With DFT (r2SCAN), we obtain for triclinic (H<sub>3</sub>O)Na<sub>3</sub>(UO<sub>2</sub>)<sub>2</sub>(SeO<sub>3</sub>)<sub>4</sub>·H<sub>2</sub>O (P-1, #2) a r2SCAN gap without the coupling of 2.34 eV. With DFT (r2SCAN), we obtain for rhombohedral FrTlCl<sub>3</sub> (R-3, #148) a r2SCAN gap without the coupling of 1.18 eV.